First-principles data

* SnZrCl6 (R-3), on the lattice of SnZrBr6: HSE06 theoretical energy band gap 3.40 eV
* copper cadmium indium sulfide (CuCdInS₃) (#8): PET-OMAD-S (machine-learned potential) (remark: without LO-TO splitting) highest phonon wavenumber at q = 0 (without LO–TO splitting) 326 1/cm
* Y2BiO2 (I4/mmm), +2.4% biaxial strain in the (100) plane: rMS-RPBEl cell volume per atom 21.1 Å³/atom
* scandium silver selenide (ScAgSe₂) (#156): r2SCAN frequency of the lowest Γ-point optical mode (negative values denote imaginary frequencies) 48.37 1/cm
* intermetallic Ni₂PtCo (#123): PBEsol E_f -0.05 eV per atom
* MgZnCdSSe2 (Cc): SOGGA11 harmonic mean of the directional hole effective masses 0.508 m0, frequency of the highest optical mode at Γ in the computed cell 314.3 1/cm
* intermetallic Hf₂V₃Co (#166), +2% strain along the [112̄0] axis, no transverse cell relaxation: r2SCAN density of electronic states g(E) within roughly 0.2 eV on either side of the Fermi level 0.636 states/eV per atom, energy relative to the unstrained structure 4.775 meV/atom, longitudinal stress in uniaxial tension (+) or compression (−) 4.880 GPa
* Sr2AuBiO6 (C2/m), -0.8% biaxial strain in the (010) plane: PBEsol energy relative to the unstrained structure 0.870 meV/atom, half-trace of the in-plane stress tensor (compression negative) -1.165 GPa